At the vdW-DF-C09 level, AgAsLi2S2Se2 (Fmm2) (remark: doubtful) shows a CBM effective mass of 0.45 m_0.

At the GFN1-xTB (tight binding) level, B3N2P (Cmcm) shows a CBM effective mass of 0.56 m_0.